compound	space group	system	method	remark	ΔE_f [eV]
NaSn₂	C2/m, no. 12	neutral V_Sn (site 5 of 5), 24-atom simulation cell, Na-rich chemical potentials	r2SCAN+SOC	doubtful: it includes the strain energy of another functional's geometry	1.06
Zn₄S₃O	P4̄3m, no. 215	neutral Hᵢ, vs. pure elements, 32 atoms/cell	SevenNet-l3i5 (machine-learned potential)	-	0.16